[r2SCAN+rVV10] ZrO2 glass, reaction Zr-O + H2 → Zr-H + H-O of one molecule with one Zr-O bond, for one representative 2.02 Å Zr–O bond, attacked Zr coordinated by 7 O, leaving O by 3 Zr, at 107° and 145° to the breaking bond (remark: barely checked against measurements; a learned potential made the glass; other bonds change too; probably about 0.2 eV too low, to judge by coupled cluster on molecules; the search is unsure in glasses with a metal; the attacked bond doesn't fully break): transition state energy E_TS (referenced to the free gas and pristine glass) = 2.23 eV
[r2SCAN+rVV10] a free-standing (101) film of 5 cation layers cut from tetragonal (P42/nmc) Hf0.5Zr0.5O2, indexed on a 3.6 × 3.6 × 5.2 Å cell, Hf and Zr in alternate planes, with 1 H2O taken up on each face per 45 Å² cell (remark: not checked against measurements): diagonal component of the surface stress tensor along the 7.16 Å cell edge (tension positive) = 2.01 N/m, in-plane surface stress normal to the 7.16 Å lattice vector (positive = tensile) = 3.36 N/m, absolute value of the shear surface stress τ_xy with x parallel to the 7.16 Å lattice vector = 0.18 N/m
[r2SCAN-D4//PBE0-D3(BJ)] gas-phase reaction Mn(tfac)2 → Mn(tfac) + tfac, tfac: trifluoroacetylacetonato (remark: not checked against measurements): BDE_298 = 441.3 kJ/mol
[binary-encounter-Bethe (BEB) theory on Hartree-Fock orbitals with an ωB97M-V threshold] gaseous MoI2, name: molybdenum diiodide (remark: not checked against measurements; Hartree-Fock's electronic state may differ from DFT's): electron-impact total ionization cross section (TICS) at 10 eV = 0.243 Å², electron-impact total ionization cross section (TICS) at 12 eV = 1.88 Å², electron-impact total ionization cross section (TICS) at 15 eV = 4.98 Å², electron-impact total ionization cross section (TICS) at 20 eV = 8.94 Å², electron-impact total ionization cross section (TICS) at 30 eV = 13.1 Å², electron-impact total ionization cross section (TICS) at 50 eV = 15.4 Å²
[ωB97X-D3(BJ)] gaseous PdCp⁻, singlet, rearranged, anion of: (cyclopentadienyl)palladium: zero-point energy = 2.189 eV
[r2SCAN+rVV10] amorphous HfO2 with 6.7×10¹⁴ OH/cm², reaction [C2H5O]* + Hf(NMe2)4 → NMe2* + [C2H5O]Hf(NMe2)3 (Hf(NMe2)4 = tetrakis(dimethylamido)hafnium) at a full inhibitor layer of ethanol (bound by EtOH + OH* → C2H5O* + H2O; 5.9 per nm²), less one molecule per cell,, in-plane cell area 1.19 nm² (remark: an unconfirmed saddle; one patch of a glass that a learned potential made): Bader atomic charge of the O atom taking part in the reaction, at the transition state = -1.25 e, Bader atomic charge of the N atom taking part in the reaction, at the transition state = -1.28 e
[LDA on PBEsol geometries] Pt2Al3 (P-3m1), antisite disorder, long-range order parameter 0.75, where 1 is ordered and 0 random: electronic density of states at the Fermi energy, N(E_F) = 0.24 states/(eV atom), energy per atom relative to the perfect crystal = 0.200 eV per atom
[PBEsol] HfCd (P4/nmm, no. 129), at the r2SCAN equilibrium geometry: ρ₀λ product along a (constant mean free path approximation) = 12.9 ×10⁻¹⁶ Ω m², c-axis ρ₀λ figure of merit in the constant-mean-free-path approximation = 18.0 ×10⁻¹⁶ Ω m², ρ×λ figure of merit (constant mean free path, from the isotropic average of the conductivity tensor) = 14.3 ×10⁻¹⁶ Ω m²
[PBE0-D3(BJ)/SMD//B3LYP-D4 with no outer waters and a literature proton hydration energy] the aqueous equilibrium [Co(H2O2)(O2)(H2O)4]⁺ ⇌ [Co(HO2)(O2)(H2O)4] + H⁺, ligand, in any protonation state: peroxide (remark: the same calculation in ωB97M-V/SMD missed its lab check; the method's mean absolute error on like measurements is 4.1 log units; a ligand is largely a radical, so the oxidation state is only formal): negative base-10 logarithm of the acid dissociation constant at 25 °C = 6.9
[optB88-vdW//rev-vdW-DF2] reaction Ir(EtCp)(chd)* + O* → Ir(cyclo[CH2CHCHCHCHCH])(EtCp)* + OH* on Ir(111), chd: 1,3-cyclohexadiene (remark: the same calculation in rev-vdW-DF2 missed its lab check): activation barrier with respect to the separately adsorbed reactants = 1.26 eV
[PBEsol on r2SCAN geometries] boron nitride (P63mc, no. 186), I_1 stacking fault on (0001): −eΔφ across the fault, going toward the cation face (φ = electrostatic potential) = -0.046 eV
[LDA] yttrium-doped HfO2, monoclinic P21/c polymorph, 6.25% cation-site substitution, 1.56% of O sites vacant as compensation, film constrained in plane to the (001) net of the polar phase, biaxially strained by -1%, own lowest-energy orientation, alloy modeled by one Hf30Y2O63 SQS (remark: not checked against measurements): smallest of the three pseudocubic lattice parameters = 4.943 Å, intermediate pseudocubic lattice parameter = 5.142 Å, longest pseudocubic axis = 5.271 Å
[r2SCAN+rVV10] Re(0001) with 3.8 Br per nm² on its terrace, etch step *ReBr + *Br → ReBr2(g) (the Re is an adatom, and takes Br from the terrace), 1.05 nm² cell: ZPVE correction to the reaction barrier = -0.01 eV
[HSE06-D3(BJ)//r2SCAN+rVV10] a-Si3N4 surface bearing 4.3 NH2 groups and 4.3 NH groups per nm², reaction N-H* + MoO2Cl2 → N-MoO2Cl* + HCl at a full inhibitor layer of pivalic acid (bound by tBuCOOH + NH2* → C5H9O2* + NH3; 3.4 per nm²), in-plane cell area 1.16 nm² (remark: not checked against measurements; from a constrained structure, not a true saddle; its edge-sharing tetrahedra may be unusually reactive; one patch of a glass that a learned potential made; the slab has a lower form): energy of the transition state with respect to the separated reactants = 2.98 eV, E_TS − E_IS, with the adsorbed state as initial state (IS) = 3.38 eV
[LAK on r2SCAN geometries] InGaZnO4 in the amorphous phase, In atom (bonded to 6 O; 2.91 Å from the defect) at interstitial H (charge -1; as a hydroxyl; nearest metals Ga at 2.5 Å, In at 2.7 Å, In at 2.9 Å, In at 2.9 Å and Zn at 3.0 Å) (remark: such values missed their lab check, which had only other elements; a learned potential made the glass; it may ionize in a larger cell; metals trap two of the electrons, and in HSE06 such forms are almost never as stable as charge +1; includes a lasting rearrangement of the glass): ¹¹⁵In nuclear quadrupole coupling constant (C_Q) = 303 MHz
[HSE06-D3(BJ)//r2SCAN+rVV10] amorphous Ta2O5 with 4.7 OH per nm², reaction C5H13O3Si* + H* → C5H14O3Si at a full inhibitor layer of trimethoxy(propyl)silane (bound by Si(nPr)(OMe)3 + H* → SiC5H13O2* + CH4O; 1.6 per nm²), 1.27 nm² cell (remark: r2SCAN+rVV10 missed its lab check on layers' densities and losses; one patch of a glass that a learned potential made; other bonds change too; the slab has a lower form): ΔE_r (products adsorbed on the surface) = 0.56 eV, energy of reaction to the separated products = 2.55 eV, desorption energy E_des of the gas-phase product = 1.99 eV
[r2SCAN + T-matrix and Boltzmann transport] wurtzite indium nitride (P63mc, no. 186), Sn atom occupying an In lattice site, charge state +1, free-carrier scattering neglected, defect concentration 1 × 10²⁰ cm⁻³, directionally averaged (remark: this method missed its lab check on dopants that give free carriers): lattice thermal conductivity at 300 K with defect scattering from the mass difference only = 117 W m⁻¹ K⁻¹
[rev-vdW-DF2//r2SCAN+rVV10] fluorinated rutile SnO2 (110) facet (initially 4.7 bridging and 4.7 terminal F/nm²) at a surface uptake of 3.1 HF/nm², reaction HF(g) → HF(surface, split or whole), 1.29 nm² slab cell (remark: not checked against measurements; a rebuilt layer, which a real surface needn't reach; sensitive to the slab's thickness): mean ΔE_rxn from zero up to this coverage = -0.48 eV, ΔE_r averaged over the coverage interval starting at 1.6 nm⁻² and ending at this coverage = -0.61 eV
[r2SCAN+rVV10//rev-vdW-DF2] the reaction CCOH* → CCO* + H* on Rh(211) (remark: not checked against measurements; the slab's lower magnetic state isn't used): energy change of the surface reaction, each species adsorbed on its own = -0.17 eV
[rev-vdW-DF2] reaction NiCp(NO)* → Ni(NO)* + (Cp)* on Ni-terminated δ-Ni2Si(100) (axes b < a < c): breaking Ni-C bond distance at the TS = 4.03 Å, magnitude of the TS imaginary frequency with the slab atoms held fixed = 5 cm^-1, net Bader charge on the adsorbate in the activated complex = -0.56 e, ZPE(TS) − ZPE(reactant state) = -0.01 eV
[r2SCAN + Boltzmann transport with a constant mean free path] B19 MoPt, r2SCAN-relaxed structure, b < a < c (remark: this method missed its lab check; so anisotropic that a polycrystal's value can lie far from the mean): effective carrier density derived from the magnitude of the averaged Hall coefficient at 295 K = 4.37 ×10²² cm⁻³, μ_H(295 K) per nm of mean free path = 1.44 cm2/V·s
[TASK on r2SCAN+rVV10 geometries] a shorted capacitor of polar (Pca21) Hf0.5Zr0.5O2 (001) between Mo(110) electrodes, 8 cation planes thick, ordered alloy, bcc Mo strained to fit the film, abrupt single-domain model, polarization counted from cubic fluorite, with W in place of all the outermost cations and 1 O added for each outermost cation at its top interface, at the bottom electrode (remark: the same calculation in r2SCAN+rVV10 missed its lab check; includes any change in the interface's bonding): change in electron Schottky barrier height on polarization reversal (P away from minus toward the electrode) = 0.20 eV
[TASK] oxygen vacancy with incorporated hydrogen near the interface between amorphous HfO2 and the amorphous In3GaZn2O8 beneath it, 5.1 Å from interface 1 on the amorphous HfO2 side (remark: one site in one model; shallow levels aren't counted; the passivant doesn't stay bonded at the defect): stable charge state at the VBM of amorphous In3GaZn2O8 = 3 e, stable charge state with the Fermi level at the conduction band minimum of a-In3GaZn2O8 = 1 e
[RPBE//rev-vdW-DF2] CH3N(CH2)CH2CH2N(CH3)CH3 ligand loss, Co(CH3N(CH2)CH2CH2N(CH3)CH3)Cl2* → CoCl2* + CH3N(CH2)CH2CH2N(CH3)CH3*, on the Co/Si-terminated (100) face of CoSi (remark: no saddle, as the path falls straight to the products; the top lies below the separated reactants or products): top of the proposed energy profile, referenced to the adsorbed reactant = -0.26 eV